First-principles data

* Ta3Nb3As3Sb2P [C2], at 2 GPa: DFT-PBEsol (remark: without LO-TO splitting) ω_max(Γ) 368 cm⁻¹
* GaInNAs [Pmn2_1], (001) plane strained biaxially by -3%, remaining dimensions unchanged: hybrid DFT (HSE06) computed bandgap energy 0.00 eV
* MgAu2SnSe3Te [Cm]: hybrid DFT (HSE06) computed bandgap energy 0.45 eV
* Sn2PbSi [I-42d], uniaxial strain ∥ [110]: +2%, transverse dimensions constant: r2SCAN+SOC computed bandgap energy 0.00 eV